r2SCAN+D4 predicts that AlSiS [R-3m] has a maximum over directions of the lattice thermal conductivity (LTC) at 300 K using r²SCAN with a dispersion correction of 43.5 W/m·K.
r2SCAN predicts that MgBe2Se3 [Cc] has a calculated E_gap of 3.2 eV.
r2SCAN, by a search for non-collinear orders predicts that Cr5Se6S2 [P-3m1] has a net magnetic moment (non-collinear calculation) of 8.18 μB per formula unit.
r2SCAN gives In3Te2 [R-3m] a bulk modulus of 33 GPa.